Calculated properties

crystal & symmetry & system & functional & remark & result \\
\hline
low-density amorphous structure of InGaZnO$_4$ at 4.75 grams per cubic centimetre & - & O atom (of a hydroxyl; neighbours Zn at 2.00 Å (which has 3 O), Zn at 2.04 Å (5 O); H at 0.968 Å; 0.97 Å from the defect) at interstitial H (charge -1; as a hydroxyl; nearest metals Zn at 2.5 Å, Zn at 2.5 Å, Zn at 3.2 Å, Ga at 3.6 Å and In at 3.6 Å) & r²SCAN & not checked against measurements; a learned potential made the glass; metals trap two of the electrons, and in HSE06 such forms are almost never as stable as charge +1; without the cell's charged background, about 0.2 eV higher per unit of positive charge; with the core hole its sign may differ & initial-state O 1s binding energy relative to the average for oxygen in the defect-free film -0.29 eV; initial-state O 1s core-level shift (CLS) from the same atom's binding energy in the pristine structure -0.02 eV \\
the gas-phase dissociative ionization e⁻ + GeMe3(CF3) → GeMe2(CF3) + CH3⁺ + 2 e⁻ & - & - & B2GP-PLYP-D3(BJ)//ωB97X-D3(BJ) & not checked against measurements & thermodynamic threshold energy at 0 K 13.23 eV \\
wurtzite ZnO doped with 16.7% Mg on the cation sites & - & stress-free, one quasi-random Zn40Mg8O48 cell & r²SCAN & not checked against measurements & kt² 9.5 % \\
reaction Al(EtCp)(CH3)* → Al(CH3)* + (EtCp)* on Al/Co-terminated CoAl(110) & - & - & harmonic transition-state theory on r²SCAN+rVV10//rev-vdW-DF2 & the same calculation in rev-vdW-DF2 missed its lab check on barriers; the slab's lower magnetic state isn't used & base-10 logarithm of the forward reaction rate constant in s⁻¹ at 200 °C 6.1; base-10 logarithm of the forward reaction rate constant in s⁻¹ at 300 °C 7.3; base-10 logarithm of the forward reaction rate constant in s⁻¹ at 400 °C 8.2; log10 of the reverse rate coefficient in s⁻¹ per surface site at 300 °C, for unit coverages of the reacting species 7.2 \\
MeSH adsorbed on 4H-SiC(0001), with one OH on each top Si atom & - & coverage 1.02 per nm², intact & ωB97M-V//r²SCAN+rVV10 & not checked against measurements; an idealized termination & adsorption energy E$_{ads}$ (negative = exothermic) -0.31 eV \\
alpha-quartz SiO$_2$ & P3$_2$21 & Cu interstitial defect ($\mathrm{Cu_{i}}$), charge 0, spin 1/2, about C2 symmetry, nucleus: Cu with 2 O at 2.15 to 2.16 Å and 1 Si at 2.33 Å, part of the defect and with the most spin & DD-PBE0 on HSE06 geometries & this charge is never the stable one & ∫(ρ↑ − ρ↓) dV over the atom's Voronoi cell 0.351 electrons \\
substrate-free ZrO$_2$ film 8 cation layers thick, cut parallel to the (100) plane of the tetragonal P42/nmc crystal & - & indexed on a 3.6 × 3.6 × 5.2 Å cell, with 1 × (O added as a peroxide) on each face per 37 Å² cell & one-shot HSE06 on r²SCAN+rVV10 orbitals and geometries & this method missed its lab check; it may have no barrier to the lower form; only metastable; the k-mesh can miss a band edge & average bulk-referenced IP of the two surfaces 7.67 eV \\
*CH$_2$C(OH)CHCO → *CH$_2$C(O)CHCO + *H over Ru(0001) & - & - & optB88-vdW//rev-vdW-DF2 & the same calculation in rev-vdW-DF2 missed its lab check & forward activation barrier from the adsorbed reactant 0.51 eV; saddle-point energy with respect to the gaseous reactant -2.86 eV \\
amorphous Si3N4 with 4.3 NH2 and 4.3 NH per nm² & - & reaction [C2H3O2]* + Ru(C6H6)(chd) → [C2H3O2]Ru(C6H6)* + chd (Ru(C6H6)(chd) = (benzene)(1,3-cyclohexadiene)ruthenium) at a full inhibitor layer of acetic acid (bound by AcOH + NH2* → C2H3O2* + NH3; 4.3 per nm²), 1.16 nm² cell & rev-vdW-DF2//r²SCAN+rVV10 & not checked against measurements; from a constrained structure, not a true saddle; its edge-sharing tetrahedra may be unusually reactive; one patch of a glass that a learned potential made; the slab has a lower form; the true top may be higher & ΔE$_{TS}$ (vs. separated reactants) 2.82 eV; activation energy E$_a$ referenced to the adsorbed state 3.53 eV \\
molecule of O$_2$ occupying an interstice in an amorphous oxide of In and Zn in the atomic ratio 1:1 & - & at a site beside a void where it rests at charge 0 as a triplet O2 molecule, with O bonded to In at 2.39 Å, and O bonded to In at 2.64 Å & DD-PBE0 & a learned potential made the glass; not checked against measurements, and a related check on crystals missed; one site in one model & effective correlation energy U_eff 0.25 eV \\
Al & Fm-3m & Fe on Al's site & RPBE & the same calculation in PBEsol missed its lab check & diagonal component of the isotropic elastic dipole tensor, P$_{11}$ = P$_{22}$ = P$_{33}$ (positive for lattice expansion) -5.5 eV \\
decomposition of adsorbed BC to B and C adatoms on the Al-terminated (110) face of Al$_3$Ti & - & - & r²SCAN+rVV10//rev-vdW-DF2 & not checked against measurements; the surface itself rearranges & reaction energy at infinite separation of the adsorbed species 1.75 eV \\
pseudomorphic tungsten on palladium (100) & - & 2 monolayers & r²SCAN+rVV10 & the slab's magnetism may be an artefact & Φ 4.91 eV; d$_{min}$ between first-ML atoms and substrate Pd 2.69 Å; Bader atomic charge averaged over the first layer 0.49 e; surface-layer spin moment per atom, magnitude, from Hirshfeld analysis 0.00 Bohr magnetons; E$_d$ − E$_F$ of the surface layer -0.01 eV \\
reaction TaH2Cp2* → TaHCp2* + H* on Si-terminated TaSi2(10-12) & - & - & r²SCAN+rVV10//rev-vdW-DF2 & the same calculation in rev-vdW-DF2 missed its lab check; the barrier may be too low, as DFT didn't follow the whole path; the barrier may be far too high, as the path may not begin at the reactant's lowest pose & forward activation barrier from the adsorbed reactant 0.87 eV \\
gaseous InCl2 & - & name: indium dichloride & ωB97X-D3(BJ) & - & Hirshfeld charge of the indium atom 0.52 e; Hirshfeld net atomic charge on each chlorine -0.26 e; Hirshfeld spin population on the In atom 0.68; Hirshfeld atomic spin population of each Cl 0.16 \\
wurtzite AlN & - & Al vacancy neighboring Mg replacing Al ($\mathrm{V_{Al}}$–$\mathrm{Mg_{Al}}$), in its lowest form at each charge & HSE06 & the spin is unsure; not checked against measurements & relaxation volume in charge state 0 10.9 Å³; slope of the defect formation energy versus biaxial strain in the (001) plane (tensile positive) for charge state 0 -245 meV/%; dE_f/dε for uniaxial stress ∥ [100] (ε > 0 in tension, q = 0, min. over orientations) -88 meV/%; rate of change of the formation energy with uniaxial-stress tensile strain along [100], q = 0, highest value over orientations -87 meV/% \\